Task: estimate the hybrid DFT (HSE06) result for rhombohedral Sr<sub>2</sub>AsI in R-3m.
Answer: bulk modulus 28 GPa